crystal, symmetry, system, theory, remark, γ_surf [J/m^2]
In4SbTe3(001) surface, No. 139, -, r2SCAN+rVV10, -, 0.41
Fe8Co2Ga(40-3) surface, No. 12, -, r²SCAN, -, 2.41
Ba8Ca8CrMo7F56(011) surface, No. 1, -, r2SCAN+U, -, 0.55
Hf3TaRu4(321) surface, No. 229, -, r²SCAN, -, 2.52
IrZn3(111) surface, No. 221, -, r²SCAN, -, 1.09
Pr2Zr3O8Br2(110) surface, No. 60, -, r²SCAN, -, 0.46
LiNiBi2(10-12) surface, No. 164, without spin polarization, r²SCAN, -, 0.54
Mn3Ni12Sb(114) surface, No. 123, -, r²SCAN, -, 1.93
CaY5Ag6(021) surface, No. 65, -, r²SCAN, -, 1.05
Ba3Zn2Ga, C2/c, (100) surface, GGA-PBEsol, -, 0.56
Hf5Ir3, P6122, (10-12) surface, r²SCAN, -, 2.17
Mn5O8, C2/m, (001) surface, r²SCAN, may be polar, 1.12
Rb2Pd3S4, Fddd, (001) surface, r²SCAN, -, 0.10
Pd13Sn2(02-3) surface, No. 2, -, RPBE, -, 1.01
WGe2(102) surface, No. 62, -, RPBE, -, 1.38
AuAlSe2, P42/m, (100) surface, r2SCAN+rVV10, may be polar, 0.48
SrGa2O4(010) surface, No. 14, -, r²SCAN, -, 1.24
SrZnIn3(101) surface, No. 107, -, r²SCAN, -, 0.74
La2ScSi2(110) surface, No. 127, -, r2SCAN+rVV10, -, 1.39
Cu2BeSnTe4(001) surface, No. 121, -, r2SCAN+rVV10, -, 0.52
K2TiO3, Cmcm, (001) surface, r²SCAN, -, 0.63
CaCu5-type YCu5(0001) surface, No. 191, -, r²SCAN, -, 1.57
Hf2ZrC2(131) surface, No. 12, -, r²SCAN, -, 1.99
YCuIn(0001) surface, No. 189, -, r²SCAN, -, 1.34